With r2SCAN meta-GGA, we obtain for an O atom (bonded to 1 In and 3 Ga; 2.83 Å from the defect) at an O vacancy holding two H (charge +2; as one H on metal and a hydroxyl; the missing O was bonded to 3 Ga; nearest metals Ga at 1.9 Å, Ga at 2.2 Å, Ga at 2.3 Å, In at 3.5 Å and Ga at 3.7 Å) in amorphous In-Ga-O with In:Ga = 1:5 (remark: not checked against measurements; a learned potential made the glass; without the cell's charged background, about 0.2 eV higher per unit of positive charge; with the core hole its sign may differ) an initial-state O 1s binding-energy shift (relative to its element's mean in the defect-free film) of 1.04 eV and an initial-state O 1s binding-energy shift (relative to the same atom without the defect) of -0.06 eV. With r2SCAN meta-GGA, we obtain for an O atom (bonded to 2 In and 1 Ga; 3.88 Å from the defect) at interstitial H (charge +1; as a hydroxyl; nearest metals Ga at 2.4 Å, In at 2.8 Å, Ga at 2.8 Å, In at 3.0 Å and Ga at 3.1 Å) in amorphous In-Ga-O with In:Ga = 1:2 (remark: not checked against measurements; a learned potential made the glass; without the cell's charged background, about 0.2 eV higher per unit of positive charge; with the core hole its sign may differ) an initial-state O 1s binding-energy shift (relative to its element's mean in the defect-free film) of -0.12 eV and an initial-state O 1s binding-energy shift (relative to the same atom without the defect) of 0.08 eV. With r2SCAN meta-GGA, we obtain for an O atom (bonded to 3 Ga; 3.36 Å from the defect) at interstitial H (charge -1; as a hydroxyl; nearest metals Ga at 2.5 Å, Ga at 2.5 Å, Ga at 2.7 Å, Ga at 3.2 Å and Ga at 3.2 Å) in am-Ga2O3 (remark: not checked against measurements; a learned potential made the glass; metals trap two of the electrons; without the cell's charged background, about 0.2 eV higher per unit of positive charge; with the core hole its sign may differ) an initial-state O 1s binding-energy shift (relative to its element's mean in the defect-free film) of -0.05 eV and an initial-state O 1s binding-energy shift (relative to the same atom without the defect) of -0.58 eV. With r2SCAN meta-GGA, we obtain for an O atom (bonded to 2 In and 2 Zn; 3.27 Å from the defect) at an O vacancy holding one H (charge +1; as H on metal; the missing O was bonded to 2 In and 2 Zn; nearest metals In at 1.8 Å, In at 2.1 Å, Zn at 2.4 Å, Zn at 2.7 Å and Zn at 2.9 Å) in amorphous In-Ga-Zn oxide (In:Ga:Zn = 5:1:6) (remark: not checked against measurements; a learned potential made the glass; includes a lasting rearrangement of the glass; without the cell's charged background, about 0.2 eV higher per unit of positive charge; with the core hole its sign may differ) an initial-state O 1s binding-energy shift (relative to its element's mean in the defect-free film) of 0.32 eV and an initial-state O 1s binding-energy shift (relative to the same atom without the defect) of 0.15 eV. Calculations on an O atom (bonded to 1 Ga and 2 Zn; to 1 Ga and 3 Zn without the defect; 2.53 Å from the defect) at an O vacancy (charge +2; the missing O was bonded to 1 Ga and 2 Zn; nearest metals Zn at 2.2 Å, Ga at 2.7 Å, Zn at 2.8 Å, Zn at 3.0 Å and Ga at 3.5 Å) in a-InGaZnO4 model prepared by cooling at 3 K/ps with r2SCAN meta-GGA (remark: not checked against measurements; a learned potential made the glass; includes a lasting rearrangement of the glass; without the cell's charged background, about 0.2 eV higher per unit of positive charge; with the core hole its sign may differ) yield an initial-state O 1s binding-energy shift (relative to its element's mean in the defect-free film) of 0.20 eV and an initial-state O 1s binding-energy shift (relative to the same atom without the defect) of 0.18 eV. With r2SCAN meta-GGA, we obtain for an O atom (bonded to 1 In and 2 Zn; 2.87 Å from the defect) at interstitial H (charge +1; as a hydroxyl; nearest metals In at 2.4 Å, Zn at 2.4 Å, In at 2.7 Å, Zn at 2.7 Å and In at 2.7 Å) in amorphous In-Zn oxide (In:Zn = 1:1) (remark: not checked against measurements; a learned potential made the glass; without the cell's charged background, about 0.2 eV higher per unit of positive charge; with the core hole its sign may differ) an initial-state O 1s binding-energy shift (relative to its element's mean in the defect-free film) of -0.28 eV and an initial-state O 1s binding-energy shift (relative to the same atom without the defect) of 0.08 eV. Calculations on an O atom (bonded to 3 Ga and 1 Zn; 3.05 Å from the defect) at an O vacancy (charge +2; the missing O was bonded to 1 In and 2 Ga; nearest metals In at 2.4 Å, Ga at 2.4 Å, Zn at 2.7 Å, Zn at 2.8 Å and Zn at 3.0 Å) in amorphous In-Ga-Zn oxide (In:Ga:Zn = 1:2:1) with r2SCAN meta-GGA (remark: not checked against measurements; a learned potential made the glass; without the cell's charged background, about 0.2 eV higher per unit of positive charge; with the core hole its sign may differ) yield an initial-state O 1s binding-energy shift (relative to its element's mean in the defect-free film) of 0.03 eV and an initial-state O 1s binding-energy shift (relative to the same atom without the defect) of -0.21 eV. With r2SCAN meta-GGA, we obtain for an O atom (neighbours Zn at 1.95 Å (which has 4 O), Zn at 1.96 Å (4 O), Zn at 2.15 Å (4 O), In at 2.18 Å (6 O); 2.9 Å from the defect) at an O vacancy holding one H (charge +1; as H on metal; the missing O was bonded to 2 In and 2 Zn; nearest metals Zn at 2.0 Å, Zn at 2.0 Å, In at 2.2 Å, In at 2.9 Å and Zn at 3.2 Å) in amorphous In-Zn-O with In:Zn = 1:5 (remark: not checked against measurements; a learned potential made the glass; without the cell's charged background, about 0.2 eV higher per unit of positive charge; with the core hole its sign may differ) an initial-state O 1s binding-energy shift (relative to its element's mean in the defect-free film) of 0.15 eV and an initial-state O 1s binding-energy shift (relative to the same atom without the defect) of 0.57 eV. With r2SCAN meta-GGA, we obtain for an O atom (bonded to 1 In, 1 Ga and 1 Zn; 3.83 Å from the defect) at an O vacancy holding one H (charge +1; as H on metal; the missing O was bonded to 1 In, 1 Ga and 2 Zn; nearest metals Zn at 1.9 Å, Zn at 2.0 Å, Ga at 2.4 Å, In at 2.4 Å and Zn at 2.9 Å) in amorphous mixed oxide of indium, gallium and zinc in the atomic proportions 1:3:6 (remark: not checked against measurements; a learned potential made the glass; without the cell's charged background, about 0.2 eV higher per unit of positive charge; with the core hole its sign may differ) an initial-state O 1s binding-energy shift (relative to its element's mean in the defect-free film) of -0.10 eV and an initial-state O 1s binding-energy shift (relative to the same atom without the defect) of -0.05 eV. Calculations on an O atom (bonded to 3 Ga; 2.82 Å from the defect) at an O vacancy with one H 2.4 Å away (charge -1; as H on metal; the missing O was bonded to 3 Ga; the metals nearest to the vacant site are Ga at 1.5 Å, Ga at 1.7 Å, Ga at 2.1 Å, Ga at 3.1 Å and Zn at 3.4 Å) in amorphous Ga-Zn-O with Ga:Zn = 5:1 with r2SCAN meta-GGA (remark: not checked against measurements; a learned potential made the glass; metals trap two of the electrons; without the cell's charged background, about 0.2 eV higher per unit of positive charge; with the core hole its sign may differ) yield an initial-state O 1s binding-energy shift (relative to its element's mean in the defect-free film) of -0.14 eV and an initial-state O 1s binding-energy shift (relative to the same atom without the defect) of 0.15 eV. With r2SCAN meta-GGA, we obtain for an O atom (bonded to 2 In and 1 Zn; 3.20 Å from the defect) at an O vacancy (charge +2; the missing O was bonded to 4 Zn; nearest metals Zn at 1.9 Å, Zn at 2.1 Å, Zn at 2.4 Å, Zn at 2.9 Å and Zn at 2.9 Å) in amorphous In-Zn oxide (In:Zn = 1:3) (remark: not checked against measurements; a learned potential made the glass; without the cell's charged background, about 0.2 eV higher per unit of positive charge; with the core hole its sign may differ) an initial-state O 1s binding-energy shift (relative to its element's mean in the defect-free film) of -0.27 eV and an initial-state O 1s binding-energy shift (relative to the same atom without the defect) of -0.14 eV. With r2SCAN meta-GGA, we obtain for an O atom (bonded to 1 Ga and 3 Zn; 2.83 Å from the defect) at interstitial H (charge -1; as H on metal; nearest metals Zn at 1.6 Å, Zn at 1.6 Å, Ga at 3.0 Å, Zn at 3.5 Å and Zn at 3.6 Å) in amorphous Ga-Zn-O with Ga:Zn = 1:2 (remark: not checked against measurements; a learned potential made the glass; usually not the lowest form at this charge; includes a lasting rearrangement of the glass; without the cell's charged background, about 0.2 eV higher per unit of positive charge; with the core hole its sign may differ) an initial-state O 1s binding-energy shift (relative to its element's mean in the defect-free film) of -0.47 eV and an initial-state O 1s binding-energy shift (relative to the same atom without the defect) of -0.06 eV. With r2SCAN meta-GGA, we obtain for an O atom (bonded to 1 In, 1 Ga and 1 Zn; 2.36 Å from the defect) at an O vacancy (charge +2; the missing O was bonded to 2 In and 1 Ga; nearest metals Ga at 2.1 Å, In at 2.2 Å, In at 2.3 Å, In at 3.2 Å and Zn at 3.3 Å) in amorphous In-Ga-Zn oxide (In:Ga:Zn = 3:1:1) (remark: not checked against measurements; a learned potential made the glass; includes a lasting rearrangement of the glass; without the cell's charged background, about 0.2 eV higher per unit of positive charge; with the core hole its sign may differ) an initial-state O 1s binding-energy shift (relative to its element's mean in the defect-free film) of 0.41 eV and an initial-state O 1s binding-energy shift (relative to the same atom without the defect) of 0.25 eV. Calculations on an O atom (neighbours In at 2.08 Å (which has 5 O), In at 2.12 Å (5 O), In at 2.18 Å (5 O), In at 2.61 Å (6 O); 2.58 Å from the defect) at interstitial H (charge -1; as H on metal; nearest metals In at 1.9 Å, In at 1.9 Å, Ga at 2.3 Å, In at 3.2 Å and Ga at 3.3 Å) in amorphous In-Ga oxide (In:Ga = 2:1) with r2SCAN meta-GGA (remark: not checked against measurements; a learned potential made the glass; usually not the lowest form at this charge; without the cell's charged background, about 0.2 eV higher per unit of positive charge; with the core hole its sign may differ) yield an initial-state O 1s binding-energy shift (relative to its element's mean in the defect-free film) of -0.24 eV and an initial-state O 1s binding-energy shift (relative to the same atom without the defect) of -0.70 eV. With r2SCAN meta-GGA, we obtain for an O atom (bonded to 3 In and 1 Zn; 2.52 Å from the defect) at an O vacancy (charge 0; the missing O was bonded to 3 In; nearest metals In at 1.8 Å, In at 1.9 Å, In at 2.2 Å, Zn at 3.4 Å and Zn at 3.5 Å) in amorphous In-Zn-O with In:Zn = 5:1 (remark: not checked against measurements; a learned potential made the glass; it may ionize in a larger cell; includes a lasting rearrangement of the glass; with the core hole its sign may differ) an initial-state O 1s binding-energy shift (relative to its element's mean in the defect-free film) of 0.39 eV and an initial-state O 1s binding-energy shift (relative to the same atom without the defect) of 0.12 eV. Calculations on an O atom (bonded to 3 Ga; to 3 Ga and 1 Zn without the defect; 3.39 Å from the defect) at interstitial H (charge -1; as a hydroxyl; nearest metals In at 2.6 Å, Ga at 2.6 Å, In at 2.7 Å, Ga at 2.8 Å and In at 2.8 Å) in amorphous mixed oxide of indium, gallium and zinc in the atomic proportions 2:3:1 with r2SCAN meta-GGA (remark: not checked against measurements; a learned potential made the glass; metals trap two of the electrons, and in HSE06 such forms are almost never as stable as charge +1; includes a lasting rearrangement of the glass; without the cell's charged background, about 0.2 eV higher per unit of positive charge; with the core hole its sign may differ) yield an initial-state O 1s binding-energy shift (relative to its element's mean in the defect-free film) of 0.36 eV and an initial-state O 1s binding-energy shift (relative to the same atom without the defect) of 0.05 eV. With r2SCAN meta-GGA, we obtain for an O atom (neighbours Ga at 1.86 Å (which has 4 O), Zn at 1.96 Å (4 O), Zn at 2.05 Å (4 O), In at 2.26 Å (6 O)) in amorphous mixed oxide of indium, gallium and zinc in the atomic proportions 2:1:3 (pristine structure from quench run 3) (remark: not checked against measurements; a learned potential made the glass) an initial-state O 1s binding-energy shift (relative to its element's mean in the defect-free film) of 0.58 eV. With r2SCAN meta-GGA, we obtain for an O atom (of a hydroxyl; neighbours In at 2.16 Å (which has 5 O), In at 2.22 Å (5 O), Zn at 2.33 Å (5 O); H at 0.981 Å; 0.98 Å from the defect) at two interstitial H from a split H2 (charge 0; as one H on metal and a hydroxyl; the metals nearest to either H are Zn at 1.6 Å, In at 2.7 Å, In at 2.8 Å, Zn at 2.8 Å and In at 3.1 Å) in amorphous mixed oxide of indium, gallium and zinc in the atomic proportions 2:1:2 (remark: not checked against measurements; a learned potential made the glass; with the core hole its sign may differ) an initial-state O 1s binding-energy shift (relative to its element's mean in the defect-free film) of 0.79 eV and an initial-state O 1s binding-energy shift (relative to the same atom without the defect) of 1.26 eV. Calculations on an O atom (bonded to 1 In and 2 Ga; 2.56 Å from the defect) at an O vacancy (charge 0; the missing O was bonded to 2 In and 2 Ga; nearest metals Ga at 1.7 Å, In at 2.3 Å, Ga at 2.4 Å, In at 2.5 Å and Ga at 3.5 Å) in amorphous In-Ga-O with In:Ga = 3:1 with r2SCAN meta-GGA (remark: not checked against measurements; a learned potential made the glass; the structure isn't a minimum in HSE06; it may ionize in a larger cell; with the core hole its sign may differ) yield an initial-state O 1s binding-energy shift (relative to its element's mean in the defect-free film) of 0.51 eV and an initial-state O 1s binding-energy shift (relative to the same atom without the defect) of 0.36 eV. Calculations on an O atom (bonded to 1 Ga and 2 Zn; 2.97 Å from the defect) at interstitial H (charge +1; as a hydroxyl; nearest metals Zn at 2.4 Å, Zn at 2.5 Å, Zn at 2.5 Å, Ga at 3.0 Å and Zn at 3.0 Å) in amorphous Ga-Zn oxide (Ga:Zn = 1:1) with r2SCAN meta-GGA (remark: not checked against measurements; a learned potential made the glass; without the cell's charged background, about 0.2 eV higher per unit of positive charge; with the core hole its sign may differ) yield an initial-state O 1s binding-energy shift (relative to its element's mean in the defect-free film) of -0.52 eV and an initial-state O 1s binding-energy shift (relative to the same atom without the defect) of 0.05 eV. Calculations on an O atom (bonded to 3 In and 1 Zn; 2.96 Å from the defect) (the higher in shift of 2 such) at an O vacancy with one H 3.8 Å away (charge -1; as H on metal; the missing O was bonded to 1 Ga and 2 Zn; the metals nearest to the vacant site are In at 1.6 Å, In at 1.8 Å, Zn at 1.9 Å, Zn at 3.5 Å and In at 3.6 Å) in amorphous mixed oxide of indium, gallium and zinc in the atomic proportions 5:1:3 with r2SCAN meta-GGA (remark: not checked against measurements; a learned potential made the glass; it may ionize in a larger cell; metals trap two of the electrons, and in HSE06 such forms are almost never as stable as charge +1; without the cell's charged background, about 0.2 eV higher per unit of positive charge; with the core hole its sign may differ) yield an initial-state O 1s binding-energy shift (relative to its element's mean in the defect-free film) of 0.17 eV and an initial-state O 1s binding-energy shift (relative to the same atom without the defect) of 0.11 eV. With r2SCAN meta-GGA, we obtain for an O atom (bonded to 3 Ga; 2.82 Å from the defect) at an O vacancy holding one H (charge +1; as H on metal; the missing O was bonded to 1 In and 2 Ga; nearest metals Ga at 2.0 Å, In at 2.1 Å, Ga at 2.2 Å, Ga at 3.1 Å and In at 3.6 Å) in amorphous mixed oxide of indium, gallium and zinc in the atomic proportions 1:4:1 (remark: not checked against measurements; a learned potential made the glass; without the cell's charged background, about 0.2 eV higher per unit of positive charge; with the core hole its sign may differ) an initial-state O 1s binding-energy shift (relative to its element's mean in the defect-free film) of -0.29 eV and an initial-state O 1s binding-energy shift (relative to the same atom without the defect) of -0.08 eV. With r2SCAN meta-GGA, we obtain for an O atom (bonded to 1 In, 1 Ga and 1 Zn; to 1 In, 1 Ga and 2 Zn without the defect; 2.56 Å from the defect) at an O vacancy with one H 2.5 Å away (charge -1; as H on metal; the missing O was bonded to 2 In, 1 Ga and 1 Zn; the metals nearest to the vacant site are In at 1.8 Å, In at 1.9 Å, Ga at 2.3 Å, Zn at 2.5 Å and Zn at 3.7 Å) in amorphous mixed oxide of indium, gallium and zinc in the atomic proportions 1:3:2 (remark: not checked against measurements; a learned potential made the glass; metals trap two of the electrons, and in HSE06 such forms are almost never as stable as charge +1; without the cell's charged background, about 0.2 eV higher per unit of positive charge; with the core hole its sign may differ) an initial-state O 1s binding-energy shift (relative to its element's mean in the defect-free film) of -0.30 eV and an initial-state O 1s binding-energy shift (relative to the same atom without the defect) of 0.23 eV. With r2SCAN meta-GGA, we obtain for an O atom (bonded to 1 Ga and 3 Zn; 2.71 Å from the defect) at an O vacancy holding one H (charge +1; as H on metal; the missing O was bonded to 1 Ga and 2 Zn; nearest metals Zn at 1.7 Å, Zn at 1.9 Å, Ga at 2.4 Å, Zn at 2.8 Å and Zn at 2.8 Å) in amorphous Ga-Zn-O with Ga:Zn = 1:5 (remark: not checked against measurements; a learned potential made the glass; without the cell's charged background, about 0.2 eV higher per unit of positive charge; with the core hole its sign may differ) an initial-state O 1s binding-energy shift (relative to its element's mean in the defect-free film) of 0.11 eV and an initial-state O 1s binding-energy shift (relative to the same atom without the defect) of 0.28 eV.